DFT results

a-HfO<sub>2</sub> (6.7 OH/nm²), reaction C2F3O2* + H2O → CF3COOH + OH* at a full inhibitor layer of CF3COOH (bound by CF3COOH + OH* → C2O2F3* + H2O; 4.2 per nm²), 1.19 nm² periodic slab model by r²SCAN+rVV10 (remark: one patch of a glass that a learned potential made) => d<sub>TS</sub>(H–O) of the bond formed in the reaction 1.02 Å, d<sub>TS</sub>(O–Hf) of the bond formed in the reaction 2.03 Å, d<sub>TS</sub>(O–H) of the bond cleaved in the reaction 1.57 Å, lower bound on ν<sub>imag</sub> of the transition state 132 cm^-1, zero-point energy difference between the transition state and the separated reactants 0.06 eV
clean (100) surface of TiN, tricarbonyl(trimethylenemethane)ruthenium adsorbed on a full inhibitor layer of iodoethane (bound by EtI → C2H5* + I*; 1.7 per nm²), 1.78 nm² periodic slab model by r²SCAN+rVV10 (remark: not checked against measurements; its electronic state is in doubt) => energy of molecular adsorption, with negative values meaning bound -1.40 eV
bare Cu(111) slab, reaction Ru(chd)(CO)3 → Ru(CO)3* + chd* (Ru(chd)(CO)3 = tricarbonyl(1,3-cyclohexadiene)ruthenium) at a full inhibitor layer of 3-hexyne (bound by hexyne → C6H9* + ½ H2; 2.7 per nm²), less one molecule per cell,, 1.48 nm² periodic slab model by r²SCAN+rVV10 (remark: not checked against measurements; the inhibitors move aside, over an unknown barrier) => reaction energy to the adsorbed products, relative to the separated reactants -0.92 eV
α-cristobalite SiO<sub>2</sub>(101) surface with 4.9 Si-H groups per nm², reaction Si-H* + Hf(NEtMe)4 → Si-Hf(NEtMe)3* + HNEtMe (Hf(NEtMe)4 = tetrakis(ethylmethylamido)hafnium), 1.63 nm² periodic slab model by r²SCAN+rVV10 (remark: this method missed its lab check on barriers) => activation energy E<sub>a</sub> referenced to the adsorbed state 1.31 eV, E<sub>TS</sub> − E(separated reactants) 0.63 eV
bare W(110) slab, H2 adsorbed on a full inhibitor layer of N,N-dimethylaniline (bound by PhNMe2 → C8H10N* + ½ H2; 2.0 per nm²), 1.48 nm² supercell, gas pressure 10 Pa by transition-state theory on rev-vdW-DF2//r²SCAN+rVV10 (remark: r2SCAN+rVV10 missed its lab check on layers' densities and losses) => log10 of the equilibrium fractional coverage of the molecular (non-dissociated) precursor state at 250 °C, ignoring its reactions -7.8
bare Ru(10-10) slab, reaction Ru(EtCp)2 → C14H17Ru* + H* (by C-H scission; Ru(EtCp)2 = bis(ethylcyclopentadienyl)ruthenium) at a full inhibitor layer of (dimethylamino)trimethylsilane (bound by SiMe3(NMe2) → SiC5H14N* + ½ H2; 2.2 per nm²), less one molecule per cell,, 0.92 nm² supercell, gas pressure 10 Pa by transition-state theory on rev-vdW-DF2//r²SCAN+rVV10 (remark: not checked against measurements; its electronic state is in doubt; r2SCAN+rVV10's magnetism here may be an artefact; with estimated vibrations) => log10 k<sub>r</sub> (reverse reaction, k<sub>r</sub> in s⁻¹) at 250 °C 3.4, log10 of the reactive sticking probability at 250 °C 0.0